Computed values

hexagonal yttrium oxysulfide by PET-OMat-S+D3(BJ) (machine-learned potential) -> average volume per atom 16 Å³ per atom
ZrHfC [R3m, rhombohedral] by PBE -> average volume per atom 17 Å³ per atom